Simulation summary

BaTiV$_{2}$O$_{8}$ (space group C2/m) by r2SCAN meta-GGA → G 31.3 GPa, E 78.8 GPa, Poisson's ratio (μ) 0.26, crystal density 3.74 g cm⁻³, bulk modulus B 43.9 GPa, universal anisotropy factor A$_{U}$ 1.6
Y2MgPt4Zn3 (space group P-4m2) by r2SCAN meta-GGA → Bader partial charge averaged over Y sites 1.86 e, Bader partial charge averaged over Mg sites 1.57 e, Bader partial charge averaged over Pt sites -1.44 e, Bader partial charge averaged over Zn sites 0.16 e
YbPd (space group Pnma) by r2SCAN meta-GGA → net magnetic moment μ 0.00 μ_B/atom
Tb$_{3}$Mn$_{3}$Ga$_{2}$Si (space group P$\bar{6}$2m) by r2SCAN meta-GGA → minimum manganese–silicon bond distance d$_{min}$ 2.64 angstrom, minimum manganese–gallium bond distance d$_{min}$ 2.81 angstrom, minimum terbium–silicon bond distance d$_{min}$ 2.96 angstrom